Computed values

[r²SCAN] monoclinic Pt4Cu3Al (No. 12), Au_Pt defect, substitution level 1/16: substitutional energy = 0.47 eV
[GGA-PBEsol] chalcopyrite CuGaSe2, Te_Ga defect, substitution level 1/8: substitutional energy = 2.85 eV
[PBEsol+D3] Ga5Al3As8 (R3m), Si substituting for Al (site 2 of 3), 1 in 9 (remark: doubtful: it includes the strain energy of another functional's geometry): substitutional energy = 1.57 eV
[r2SCAN+D3(BJ)-ATM+SOC] monoclinic Sn4S4Se3Te (No. 8), Bi_Sn defect (site 3 of 3), substitution level 1/8 (remark: doubtful: it includes the strain energy of another functional's geometry): substitutional energy = 1.26 eV
[BEEF-vdW] 2H-SnS2 (P-3m1), Pt substituting for Sn, 1 in 9 (remark: doubtful: it includes the strain energy of another functional's geometry): substitutional energy = -0.06 eV
[SevenNet-0 (machine-learned potential)] triclinic La13Zn2 (No. 2), Au_Zn defect, substitution level 1/4: substitutional energy = -1.00 eV
[r²SCAN] SiO2 (Ibam), Be substituting for Si (site 2 of 2), 1 in 12: substitutional energy = 6.70 eV
[r2SCAN+rVV10] cubic SrNiO3, Co_Ni defect, substitution level 1/8 (remark: doubtful): substitutional energy = -1.09 eV